Calculated properties

According to r2SCAN+rVV10, the band of the O-H stretch of hydrogen-bonded OH bonded to Si (one mode per cell) at the reacting site before the step Hf-O-H* + Ti(OMe)4 → Hf-O-Ti(OMe)3* + MeOH (earlier: HfCl4 binds at O-H and loses Cl as HCl, then H2O replaces the grafted group's Cl with OH, releasing HCl (three times)) on low-cristobalite SiO<sub>2</sub>(101) (single-silanol coverage: 4.9 nm⁻²) (1.6 nm² surface cell) (remark: such values missed their lab check in r2SCAN+rVV10; rough for a hydrogen-bonded group) has an anharmonic vibrational frequency in the Morse approximation of 3090 cm^-1. At the r2SCAN+rVV10 level, the band of the O-H stretch of hydrogen-bonded OH bonded to Hf (one mode per cell) at the reacting site before the step O-H* + MoO2Cl2 → O-MoO2Cl* + HCl on amorphous HfO2 with 6.7 OH per nm² (1.2 nm² cell) (remark: such values missed their lab check in r2SCAN+rVV10; one small patch, and a learned potential made the glass; rough for a hydrogen-bonded group) shows an anharmonic vibrational frequency in the Morse approximation of 3440 cm^-1.